Simulation summary

Ag3Au12Pd in P4/mmm, tetragonal, neutral Ag vacancy (V_{Ag}) (site 1 of 2), 32-atom supercell by DFT-r2SCAN => average outward displacement of the defect's nearest neighbors -0.045 Å, maximum host-atom displacement 0.070 Å
GaSc3N in Pm-3m, cubic, neutral N vacancy (V_{N}), 35-atom supercell by DFT-r2SCAN => density of states N(E) averaged over approximately EF ± 0.4 eV 0.564 states/eV per atom
MgHgS2 in Pmc21 by HSEsol => calculated Eg 2.09 eV
Cu4PdAg7Ta4 in I4mm, tetragonal by EAM (force field) (remark: doubtful: it relaxed to a cell whose proportions differ from the given one's by over 8%) => highest Gamma-point phonon wavenumber of the calculated cell 210.4 cm^-1, ΔH_mix relative to TaAg2Cu (P4/mmm) and TaPd2Cu (P4/mmm) 4.523 meV per atom